Calculated properties

DFT (r2SCAN) run on Ti₅Si in #65, (100) surface plane, t_film = 5.9 Å finished: work function = 3.89 eV
hybrid DFT (HSE06) run on Zn₇Ir₃ in #12, (100) surface plane, t_film = 13.3 Å finished: work function = 4.73 eV
DFT (r2SCAN) run on HfSc₂Ge₂ in #127, (100) surface plane, t_film = 14.2 Å finished: work function = 3.57 eV
optPBE-vdW run on Ni₂TiHf, (11-20) film, thickness: approx. 8 Å, indexing: ordered cell, substitution: Pt for outermost Ni finished: work function = 4.34 eV
optB88-vdW run on IrNb₂Si₂ in #127, (100) surface plane, t_film = 6.1 Å finished: work function = 4.73 eV
DFT-PBEsol run on Ta3Nb4 in I4/mmm, (110) surface, 11.6 Å film finished: work function = 4.71 eV
rev-vdW-DF2 run on SnTaS₄ in #11, sheet, 1-layer finished: work function = 5.81 eV
BEEF-vdW run on Au5Ga2Ge2 in C2/m, (100) surface, 10.7 Å film finished: work function = 4.67 eV
hybrid DFT (HSE06) run on CuAg₅ in #8, (010) surface plane, t_film = 5.6 Å finished: work function = 4.03 eV
DFT (r2SCAN) run on V3Rh2Pt in P4/mmm, (110) surface, 3.8 Å film finished: work function = 4.59 eV
DFT-PBEsol run on LaCo2Zn5 in Immm, (010) surface, 3.6 Å film finished: work function = 4.03 eV
DFT-PBEsol run on CuIn2Sb2 in P21/c, (001) surface, 5.6 Å film (remark: doubtful) finished: work function = 3.98 eV
DFT (r2SCAN) run on CuSrGe in #194, (112̄0) surface plane, t_film = 4.1 Å finished: work function = 3.24 eV
DFT-PBEsol run on ZrNb2Mo in P4/mmm, (110) surface, 6.8 Å film finished: work function = 4.47 eV
DFT (LDA) run on heazlewoodite-type Ni₃Se₂, (0001) surface plane, t_film = 4.7 Å finished: work function = 5.26 eV
hybrid DFT (HSE06) run on IrLaCa₂ in #62, (010) surface plane, t_film = 9.6 Å finished: work function = 2.58 eV
BEEF-vdW run on Sc₄NS in #12, (010) surface plane, t_film = 6.7 Å finished: work function = 3.29 eV
DFT (r2SCAN) run on Ni₅GeAs₂, (001) film, thickness: approx. 11 Å, indexing: ordered cell, substitution: Sb for outermost As finished: work function = 4.68 eV
optB86b-vdW run on YGe in #62, (100) surface plane, t_film = 11.8 Å finished: work function = 2.80 eV
HSE03 run on V4W5 in C2/m, (010) surface, 8.6 Å film finished: work function = 4.88 eV
DFT (LDA) run on Sc5CoAg4 in P4/mmm, (110) surface, 9.2 Å film finished: work function = 3.26 eV
hybrid DFT (HSE06) run on AgPdCa₄ in #124, (101) surface plane, t_film = 9.5 Å finished: work function = 2.87 eV
DFT (LDA) run on BiCs₂F₆ in #225, (111) surface plane, t_film = 21.5 Å finished: work function = 5.97 eV
DFT (r2SCAN) run on TiHf₄N₅ in #87, (100) surface plane, t_film = 14.1 Å finished: work function = 2.31 eV